Computed values

We ran ωB97M-V//ωB97X-D3(BJ) on the gas-phase dissociative ionization e⁻ + Sn(OtBu)3 → Sn(OtBu)2 + OtBu⁺ (rearranged) + 2 e⁻ (remark: not checked against measurements) and found that its thermochemical threshold energy at 0 K is 7.30 eV.